DFT results

crystal & space group & system & functional & E_f [eV atom⁻¹] & experiment \\
\hline
rhombohedral Hf32C16O & R-3m, #166 & no spin & r²SCAN & -0.8 & - \\
trigonal Sr2Bi2Se5 & P-3m1, #164 & - & vdW-DF-cx & -1.1 & - \\
hexagonal Mn4FeGe3 & P6322, #182 & - & r²SCAN & -0.2 & - \\
Ba7SrGa32O56 & C2 & - & r²SCAN & -2.3 & - \\
orthorhombic La4Pt3Si & Pmm2, #25 & - & r2SCAN+rVV10 & -1.1 & - \\
monoclinic Ta8N13 & Pm, #6 & no spin & r²SCAN & -1.2 & - \\
orthorhombic TaMnAl & Imma, #74 & - & r²SCAN & -0.3 & - \\
cubic Mg31ZnO32 & Pm-3m, #221 & - & r2SCAN0 & -3.0 & - \\
trigonal (H3O)2HfF6 & P-3m1, #164 & - & r2SCAN+rVV10 & -2.2 & - \\
orthorhombic SrAg2SiSe4 & I222, #23 & - & HSE06 & -0.9 & - \\
FeNbO4 & I41md & - & r²SCAN & -2.4 & - \\
trigonal TiTa2Fe8Al & P3m1, #156 & - & r²SCAN & -0.1 & - \\
orthorhombic Cu2GeTe2Se & Cmc21, #36 & - & r2SCAN+rVV10 & -0.1 & - \\
Y8ScAl7O24 & P-1 & - & r2SCAN0 & -3.7 & - \\
trigonal LaNiI & P-3m1, #164 & - & r2SCAN+rVV10 & -1.0 & - \\
monoclinic calcium orthovanadate & C2/m, #12 & - & r²SCAN & -3.1 & Ca3V2O8 (R3c): formation enthalpy -3777.9 kJ/mol (298 K) \\
rhombohedral Sn2Te3 & R-3m, #166 & - & r²SCAN & -0.2 & - \\
orthorhombic Sr2RhCu2 & Immm, #71 & - & r²SCAN & -0.1 & - \\
tetragonal LaMg12 & I4/mmm, #139 & - & r²SCAN & -0.1 & - \\
hexagonal Lu2Co12P7 & P-6, #174 & - & r²SCAN & -0.7 & - \\
trigonal Cu2CoF9 & P-3m1, #164 & - & r²SCAN & -1.8 & - \\
triclinic KAg15Al16Te8Se24 & P1, #1 & - & HSEsol & -0.7 & - \\
BaGe7N10 & Pc & - & r2SCAN+rVV10 & -0.3 & - \\
double perovskite Ba2YbTaO6 & - & - & r2SCAN+rVV10 & -3.5 & - \\
triclinic iron(II) molybdate & P-1, #2 & - & r2SCAN+rVV10 & -1.9 & FeMoO4 (phase not stated): formation enthalpy -257.5 kcal/mol (298 K) \\
orthorhombic Ag2GeTe2S & Cmc21, #36 & - & r²SCAN & -0.1 & - \\
Bi4Sb2S9 & P21/m & - & r2SCAN+rVV10 & -0.4 & - \\
trigonal PtAl35N36 & P3m1, #156 & - & r²SCAN & -1.5 & - \\
HgIn2O4 & Fd-3m & - & r2SCAN+rVV10 & -1.5 & - \\
Cs2AgBiBr6 & Fm-3m & - & optB86b-vdW & -1.2 & - \\
orthorhombic Sr2CuF6 & Cmce, #64 & - & r2SCAN+U+rVV10 & -3.5 & - \\
tetragonal Ba9In4H & I4/m, #87 & - & r2SCAN+rVV10 & -0.5 & - \\